DFT results

compound	space group	system	functional	remark	result	experimental value
ordered Mo<sub>0.5</sub>W<sub>0.5</sub>Cr<sub>5</sub>	P-1	-	DFT-HSE06	-	calculated band gap 0.00 eV	-
Co5CuTi6	Cmmm	+2% biaxial strain in the (100) plane, other dimensions held	DFT-r2SCAN	-	average DOS within approximately ±0.4 eV of the Fermi level 0.695 states/eV per atom; spin polarization ratio near the Fermi energy 42.54 %; maximum site-projected spin moment 1.512 μ_B; E<sub>strain</sub> 11.64 meV atom⁻¹; direction-averaged in-plane stress σ<sub>ip</sub> (positive for tension) 6.585 GPa	-
RhAgCu2	Pmm2	-	r2SCAN+SOC	-	volume per atom 13.6 Å³/atom	-
ordered TiRu<sub>2</sub>Sn<sub>0.25</sub>Ge<sub>0.75</sub>	Pm-3m	-	DFT-r2SCAN	-	volume per atom 14.2 Å³/atom	-
Sn<sub>3</sub>Te<sub>4</sub>	C2/m	-	DFT (LDA)	-	average DOS within approximately ±0.2 eV of the Fermi level 0.548 states/eV per atom	-
Mg<sub>2</sub>Hf<sub>2</sub>C	R-3m	-	DFT-HSE06	-	average DOS within approximately ±0.2 eV of the Fermi level 0.310 states/eV per atom	-
CsAlAsH	P3m1	+2.4% biaxial strain in the (0001) plane	PET-OMat-S+D3(BJ) (machine-learned potential)	-	volume per atom 25.2 Å³/atom	-
Ni2B	I4/mcm	+0.5% uniaxial strain along [001]	DFT-HSE06	-	calculated band gap 0.00 eV	unstrained Ni2B (I4/mcm): band gap 0 eV (metallic, no gap)
Ag2UF6	P-62m	-	DFT-r2SCAN	-	maximum site-projected spin moment 1.693 μ_B	-
TeSe3O	P1	+3% biaxial strain in the (001) plane	DFT-PBEsol	-	average electron effective mass 0.65 m_0	-
NbTaSbO<sub>7</sub>F	Amm2	-	DFT-HSE06	-	calculated band gap 3.14 eV	-
Mn<sub>2</sub>PtSc<sub>3</sub>	P4/mmm	-	DFT-PBEsol	-	average DOS within approximately ±0.2 eV of the Fermi level 0.961 states/eV per atom; spin polarization ratio near the Fermi energy -54.09 %; maximum site-projected spin moment 1.972 μ_B	-
Cu<sub>3</sub>NiMg<sub>2</sub>	R-3m	-	PET-OMat-S (machine-learned potential)	without LO-TO splitting	top zone-centre optical mode 317 1/cm	-
Ti<sub>3</sub>Sr<sub>2</sub>BaO<sub>9</sub>	P-3m1	+0.8% uniaxial strain along [11-20]	DFT-PBEsol	-	volume per atom 12.1 Å³/atom	-
Cu<sub>3</sub>Ni<sub>2</sub>Co<sub>2</sub>	Imm2	at 16 GPa	vdW-DF2	-	average DOS within approximately ±0.2 eV of the Fermi level 1.009 states/eV per atom; spin polarization ratio near the Fermi energy -66.20 %; maximum site-projected spin moment 1.455 μ_B	-
Ta<sub>2</sub>SiSeTe	P3m1	+2% uniaxial strain along [1-100], other dimensions held	rev-vdW-DF2	-	average DOS within approximately ±0.2 eV of the Fermi level 0.282 states/eV per atom; E<sub>strain</sub> 3.631 meV atom⁻¹; uniaxial stress σ (positive in tension) 2.684 GPa	-